Calculated properties

Task: estimate the DFT (PBEsol) result for LaIr2SnSb [P4/nmm, tetragonal].
Answer: lowest optical phonon at the zone centre (negative if imaginary) 42.94 cm⁻¹